When Vac_Bi^{0} in AuBiSe3Sr (P2_1/m, #11) (24 atoms per supercell, pure elements as reference) is calculated with DFT-r2SCAN (remark: doubtful: it includes the strain energy of another functional's geometry), the defect formation energy is 2.4 eV. We ran r2SCAN-L on Nb_W^{0} in NbS3TeW (Pm, #6) (36 atoms per supercell, pure elements as reference) (remark: doubtful: it includes the strain energy of another functional's geometry) and found that its defect formation energy is -0.9 eV. We ran optB88-vdW on Va_Te^{0} in Pt2Se4Te2V (C2/m, #12) (27 atoms per supercell, pure elements as reference) (remark: doubtful: it includes the strain energy of another functional's geometry) and found that its defect formation energy is 1.7 eV. We ran TM on Vac_Au^{0} (5-fold site) in AgAu3Ga4Sr2 (P-4m2, #115) (30 atoms per supercell, pure elements as reference) (remark: doubtful: it includes the strain energy of another functional's geometry) and found that its defect formation energy is 1.6 eV. We ran DFT-PBEsol on Vac_Sb^{0} (site 2 of 3) in Al5As3GaSb3 (Pm, #6) (24 atoms per supercell, pure elements as reference) and found that its defect formation energy is 2.9 eV. When a neutral Cu-on-Ga antisite in Cu2GaAlO4 (Pmma) (32-atom cell, from the pure elements) is calculated with MACE-MPA-0 (machine-learned potential), the defect formation energy is 3.3 eV. We ran PET-OMAD-S (machine-learned potential) on Vac_Ir^{0} in Ir2PtSc4 (R-3m, #166) (28 atoms per supercell, pure elements as reference) and found that its defect formation energy is 2.8 eV. When a neutral Ti-on-Ta antisite in Ti2Ta2Co (I4/mmm) (25-atom cell, from the pure elements) is calculated with PET-OMat-S (machine-learned potential) (remark: doubtful: it relaxed to a cell whose proportions differ from the given one's by over 8%), the defect formation energy is -0.1 eV. When Pb_Fe^{0} in FeLiO6Pb2 (R3, #146) (40 atoms per supercell, pure elements as reference) is calculated with MS0 (remark: doubtful: it includes the strain energy of another functional's geometry), the defect formation energy is 3.3 eV. We ran PET-OMAD-S (machine-learned potential) on Vac_Te^{0} (next to 3 Cd and 1 Hg) in Cd5HgS4Te2 (P1, #1) (24 atoms per supercell, pure elements as reference) and found that its defect formation energy is 1.4 eV. When Ga_Al^{0} (next to 4 As) in Al2As6Ga5Sb (Cm, #8) (42 atoms per supercell, pure elements as reference) is calculated with mBEEF (remark: doubtful: it includes the strain energy of another functional's geometry), the defect formation energy is 0.5 eV. We ran DFT-r2SCAN on Vac_Sn^{0} in Se3Sn2Sr (P-3m1, #164) (24 atoms per supercell, pure elements as reference) and found that its defect formation energy is 1.1 eV. We ran PET-OMat-S (machine-learned potential) on Vac_Fe^{0} in Al2Fe3Si (P6_3/mmc, #194) (36 atoms per supercell, pure elements as reference) and found that its defect formation energy is 1.3 eV. When Cd_Pb^{0} in CdPb2SeTe2 (P-3m1, #164) (24 atoms per supercell, pure elements as reference) is calculated with DFT-HSE06, the defect formation energy is 0.2 eV. We ran DFT-PBEsol on Va_V^{0} in FePt2V (P4/mmm, #123) (32 atoms per supercell, pure elements as reference) (remark: doubtful) and found that its defect formation energy is 1.8 eV. When S_i^{0} in Mo3S3Te5V (P1, #1) (24 atoms per supercell, pure elements as reference) is calculated with DFT (LDA) (remark: doubtful: it includes the strain energy of another functional's geometry), the defect formation energy is -0.1 eV.